[CAM-B3LYP] Ga7PAs2Sb4 [Imm2, No. 44], neutral antimony antisite on the arsenic site (SbAs) (site 1 of 2), 28-atom cell: calculated largest energy gap near the Fermi level = 3.126 eV, calculated occupied-unoccupied gap = 3.126 eV